MACE-MPA-0 (machine-learned potential) gives trigonal Al3GaN2P2 [P3m1, No. 156] a lowest optical phonon at the zone centre (negative if imaginary) of 82.38 cm⁻¹.
LDA predicts that tetragonal OsRbCsCl4Br2 [I-4m2, No. 119] (remark: doubtful: it includes the strain energy of another functional's geometry) has a formation energy of -1.33 eV/atom.
r²SCAN gives rhombohedral SnNiAu2 [R3m, No. 160] a density of 12.91 g/cm³, a mean distance to the nearest neighbour of 2.574 Å, a lattice constant a of 4.296 Å, a lattice constant c of 13.79 Å and a mean distance from the Ni site to its 7 nearest neighbours of 2.605 Å.
GGA-PBEsol predicts that rhombohedral AlLaO3 has a formation energy of -3.45 eV/atom. Experiment gives it a formation enthalpy of -3588 kJ/mol for La2Al2O6 (298 K).
r²SCAN+D3(BJ)-ATM gives LiH4PCO3 [P21/c] (-2.4% uniaxial strain along [010]) (remark: doubtful) a hole mass (harmonic mean over directions) of 4.599 m_e.
rVV10 predicts that orthorhombic Mn2CrMgB4 [Pmmm, No. 47] has a density of states within about 0.2 eV of the Fermi level of 0.451 states/eV per atom.
MACE-MPA-0 (machine-learned potential) gives monoclinic Pb8S5SeTe2 [P2/m, No. 10] a volume of 29.7 Å³/atom.
HSE06 predicts that monoclinic Hg6PbMgSe8 [Pm, No. 6] has a computed band gap of 0.67 eV.
LAK predicts that rhombohedral Cd3PbTe4 [R3m, No. 160] has a mean electron effective mass of 0.19 m_e.
LAK gives tetragonal Ag3Hf [P4/nmm, No. 129] (remark: doubtful: it includes the strain energy of another functional's geometry) a formation energy of 0.05 eV/atom.
HLE17 predicts that triclinic C10H14O4Pt [P-1, No. 2] (P = 4 GPa) has a computed smallest direct gap of 2.624 eV.
r²SCAN-L predicts that tetragonal Pt5CrP [P4/mmm, No. 123] (ferromagnetic configuration) has a net magnetic moment of 0.47 μB/atom.
MACE-MPA-0 (machine-learned potential) predicts that hexagonal CoRu7 [P-6m2, No. 187] (remark: without LO-TO splitting) has a highest zone-center phonon frequency of 247 cm-1.
GGA-PBEsol predicts that tetragonal HgPb4Se5 [I4/mmm, No. 139] has a formation energy of -0.43 eV/atom.
PET-MAD-S 1.6 (machine-learned potential) predicts that monoclinic Cs5HF4 [C2/m, No. 12] has a volume of 27.9 Å³/atom.
GGA-PBEsol predicts that tetragonal MoCoCaSrO6 [P42/m, No. 84] has a density of states within about 0.4 eV of the Fermi level of 0.362 states/eV per atom, a largest spin moment on one atom of 2.572 μB and an energy relative to the I-4 order of 6.112 meV/atom.
rev-vdW-DF2 gives monoclinic WMoZr2Pt2S12 [C2, No. 5] a net magnetic moment of 0.09 μB/atom.
r²SCAN+rVV10 gives trigonal In2Pb2S3Po2 [P-3m1, No. 164] (+2.4% (0001) biaxial strain) an energy relative to the unstrained cell of 7.429 meV/atom and a mean in-plane stress, positive in tension of 1.768 GPa.
PET-OMat-S (machine-learned potential) predicts that L12 Ru3Nb [Pm-3m, No. 221] (+2.4% [110] uniaxial strain) has an energy relative to the unstrained cell of 7.681 meV/atom and a uniaxial stress, positive in tension of 6.736 GPa.
MACE-MPA-0 (machine-learned potential) gives rhombohedral Al3Cu3Ru [R3m, No. 160] a volume of 13.8 Å³/atom.
PET-OMat-S (machine-learned potential) gives cubic GeTe2 [Pa-3, No. 205] a bulk modulus of 31 GPa.
LDA predicts that tetragonal SnPt2U2 [P4/mbm, No. 127] (shear strain of +4.5% between the [100] and [001] directions) has a net magnetic moment of 0.68 μB/atom.
r²SCAN gives trigonal Ga4NP3 [P3m1, No. 156] (uniaxial ε_[1-100] = +2%, ε⊥ = 0) a reflectance at 589 nm of 27.87 %, a refractive index at 589 nm of 3.224, an extinction coefficient at 589 nm of 0.193, a refractive index at 193 nm of 1.863 and an extinction coefficient at 193 nm of 2.760.
r²SCAN predicts that cubic Ga12Fe [Im-3, No. 204] has a density of 7.085 g/cm³, a mean distance to the nearest neighbour of 2.683 Å, a lattice constant a of 7.479 Å and a mean distance from the Ga site to its 11 nearest neighbours of 2.787 Å.
r²SCAN predicts that triclinic RhPd3La4 [P-1, No. 2] (+2% (001) biaxial strain) has a density of states within about 0.4 eV of the Fermi level of 0.685 states/eV per atom, an energy relative to the unstrained cell of 4.937 meV/atom and a mean in-plane stress, positive in tension of 1.567 GPa.
GGA-PBEsol gives monoclinic AlNiCoSi2 [Pm, No. 6] a formation energy of -0.58 eV/atom.
r²SCAN gives tetragonal TiW3Ta2C6 [P4mm, No. 99] a volume of 10.6 Å³/atom.
HSE06@PBE predicts that tetragonal ZnMg2O3 [I4/mmm, No. 139] (-1% (100) biaxial strain) has a computed smallest direct gap of 5.162 eV.
r²SCAN+D3(BJ) gives demicheleite-(Br) (BiSBr) (+3.6% (010) biaxial strain, out-of-plane dimension fixed) (remark: doubtful) a hole mass (harmonic mean over directions) of 1.315 m_e.
MEAM (force field) predicts that tetragonal NiV [P4/mmm, No. 123] has a lowest optical phonon at the zone centre (negative if imaginary) of 205.0 cm⁻¹.
r²SCAN predicts that half-Heusler RhThSb has a lattice constant a of 6.705 Å, a density of 10.06 g/cm³ and a mean distance to the nearest neighbour of 2.903 Å. Experiment gives it a = 6.663 Å (MgAgAs type).
HSE06 gives tetragonal Ni2Fe2Co3Mn [P-4m2, No. 115] (constrained to the MnCo3Pt2Ni2 lattice) a computed band gap of 0.00 eV.